Simulation summary

We ran DFT-HSE06 on the (0001) rhombohedral SiAsTe3 surface in R-3, #148 (terminated by 3 Te over Si, from the bulk band edges) and found that its electron affinity is 3.92 eV.